Calculated properties

r2SCAN+U predicts that huntite-type SmFe3(BO3)4 has a bulk over shear modulus of 3.15, a longitudinal sound speed of 7.52 km/s, a transverse sound speed of 3.55 km/s, a mean sound speed of 4.00 km/s, a Debye temperature of 550 K and a minimum lattice thermal conductivity of 1.7 W/(m K).
DFT (r2SCAN) predicts that La<sub>6</sub>PdGe<sub>2</sub> (space group No. 189) (remark: metallic, and in good metals electrons carry most of the heat) has a bulk over shear modulus of 2.88, a longitudinal sound speed of 3.24 km/s, a transverse sound speed of 1.58 km/s, a mean sound speed of 1.77 km/s, a Debye temperature of 171 K and a minimum lattice thermal conductivity of 0.37 W/(m K).
DFT (r2SCAN) gives Ba<sub>3</sub>Ca<sub>2</sub>Au<sub>4</sub> (space group No. 12) a nearest neighbours (Ca–Au) of 3.01 Å and a nearest neighbours (Ba–Au) of 3.32 Å.
DFT (r2SCAN) predicts that Sr<sub>2</sub>Pd<sub>4</sub>SnSb<sub>3</sub> (space group No. 115) has a wavelength (dip in reflectance) of 450 nm and a reflectance (dip in reflectance) of 21 %.
hybrid DFT (HSE06) predicts that KSr<sub>2</sub>Cr<sub>2</sub>F<sub>11</sub> (space group No. 139) has a sizes of the largest moments within atomic spheres (Cr) of 2.39 μB.
DFT (r2SCAN) gives BiMg<sub>2</sub>O<sub>4</sub> (space group No. 227) a field gradient Vzz (Mg) of -0.54 ×10²¹ V/m², a field gradient's asymmetry (Mg) of 0.02, a quadrupole coupling size (Mg) of 2.60 MHz, a highest NQR line (Mg) of 0.779 MHz, a field gradient Vzz (O) of 9.59 ×10²¹ V/m² and a field gradient's asymmetry (O) of 0.01.
r2SCAN+rVV10 gives AuGe<sub>2</sub>Te<sub>2</sub> (space group No. 15) a mean Bader charge (Au) of -0.51 e, a mean Bader charge (Ge) of 0.43 e and a mean Bader charge (Te) of -0.18 e.
r2SCAN+rVV10 shifted to the HSE06 gap predicts that C<sub>18</sub>H<sub>20</sub>CoN<sub>4</sub>O<sub>6</sub> (space group No. 2) has an onset of direct absorption at 1 per μm of 5.22 eV, a calculated onset above band gap of 1.01 eV, an onset of direct absorption at 10 per μm of 6.39 eV, a direct absorption at 589 nm of 0.00 per μm and an efficiency of an ideal solar cell 0.5 μm thick by direct absorption of 0.0 %.
r2SCAN+rVV10 predicts that InHf<sub>2</sub>Te<sub>4</sub> (space group No. 10) has an electrons per atom (filled shells, In 5s) of 1.8, a band centre from the Fermi level (filled shells, In 5s) of -4.47 eV, an electrons per atom (filled shells, In 5p) of 1.2, an electrons per atom (filled shells, Hf 5d) of 3.0, an electrons per atom (filled shells, Te 5s) of 1.7 and a band centre from the Fermi level (filled shells, Te 5s) of -12.00 eV.
r2SCAN shifted to the HSE06 gap predicts that KCu<sub>2</sub>H<sub>3</sub> (space group No. 63) has a refractive index at long wavelengths of 2.12, an electronic permittivity of 4.51, a refractive index at 589 nm of 2.31, a birefringence at long wavelengths of 0.476, a birefringence at 589 nm of 0.659 and a Abbe number of 6.5.
DFT (r2SCAN) gives Ba<sub>3</sub>Rh<sub>2</sub>Sn<sub>3</sub> (space group No. 63) a states at the Fermi level of 0.67 per eV per atom.
DFT (r2SCAN) predicts that Mg<sub>4</sub>HfPd<sub>5</sub> (space group No. 123) has a states at Fermi level with spin-orbit coupling of 0.45 per eV per atom.
DFT (r2SCAN) gives MnFe3Co4 (space group Im-3m) a reflectance (450 nm) of 53 %, a reflectance (550 nm) of 52 %, a reflectance (633 nm) of 56 % and a reflectance (650 nm) of 56 %.
DFT (r2SCAN) gives La4YMg (space group P4/mmm) an electrons per atom (filled shells, La 5d) of 2.4, a band centre from the Fermi level (filled shells, La 5d) of -0.94 eV, an electrons per atom (filled shells, La 4f) of 0.1, a band centre from the Fermi level (filled shells, La 4f) of -0.63 eV, an electrons per atom (filled shells, Y 4d) of 1.8 and a band centre from the Fermi level (filled shells, Y 4d) of -0.85 eV.
DFT (r2SCAN) predicts that Ca2Co6P5 (space group I4/mmm) has a field gradient Vzz (Ca) of -0.89 ×10²¹ V/m², a field gradient's asymmetry (Ca) of 0.00, a quadrupole coupling size (Ca) of 0.882 MHz and a highest NQR line (Ca) of 0.189 MHz.
DFT (r2SCAN) gives Sr<sub>3</sub>RhGe<sub>3</sub> (space group No. 63) a mean interband ε2 from 800 to 2500 nm of 17.